crystal & symmetry & method & result \\
\hline
BiBaF5 & #15 & r2SCAN & 44 component of the elastic stiffness tensor in Voigt notation 27.3 GPa; 55 component of the elastic stiffness tensor in Voigt notation 42.8 GPa; 66 component of the elastic stiffness tensor in Voigt notation 10.6 GPa; 15 component of the elastic stiffness tensor in Voigt notation 5.0 GPa; 25 component of the elastic stiffness tensor in Voigt notation 8.9 GPa; 35 component of the elastic stiffness tensor in Voigt notation 6.0 GPa \\
ScMg2BiO6 & #146 & r2SCAN & 15 component of the elastic stiffness tensor in Voigt notation 1.6 GPa \\
Ni(NH3)2C2O4 & #15 & r²SCAN+U+rVV10 & 11 component of the elastic stiffness tensor in Voigt notation 35.7 GPa; 12 component of the elastic stiffness tensor in Voigt notation 19.0 GPa; 13 component of the elastic stiffness tensor in Voigt notation 19.4 GPa; 22 component of the elastic stiffness tensor in Voigt notation 36.0 GPa; 23 component of the elastic stiffness tensor in Voigt notation 31.6 GPa; 33 component of the elastic stiffness tensor in Voigt notation 51.5 GPa \\
SnHfCa2N4 & #10 & r2SCAN & 46 component of the elastic stiffness tensor in Voigt notation -4.5 GPa \\